With DFT-r2SCAN, we obtain for an In atom (with a share of the trapped electrons; neighbours O at 2.15, 2.20, 2.35 and 2.37 Å; nearest metal Zn at 2.88 Å; 1.84 Å from the defect) at an O vacancy (charge 0; the missing O was bonded to 2 In and 1 Zn; nearest metals Zn at 1.7 Å, In at 1.8 Å, In at 2.2 Å, Zn at 2.7 Å and Zn at 3.1 Å) in amorphous form of InGaZnO4 (remark: such values missed their lab check, which had only other elements; a learned potential made the glass) a ¹¹⁵In nuclear quadrupole coupling constant (C_Q) of 285 MHz and a ηQ of 0.63.